r2SCAN ΔSCF on r2SCAN+rVV10 geometries run on bare α-Al2O3 (0001) substrate, Al atom (bonded to C and 2 Cl, and to 3 O of the surface) of intact adsorbed AlMeCl2, surface coverage 0.73 nm⁻² (remark: its lab check passed, but had no case like this) finished: core-level Al 2p3/2 binding-energy shift (relative to the substrate's own line) = 1.65 eV, initial-state part of the Al 2p3/2 shift (relative to the substrate's own line) = 1.69 eV, final-state (screening) part of the Al 2p3/2 shift (relative to the substrate's own line) = -0.04 eV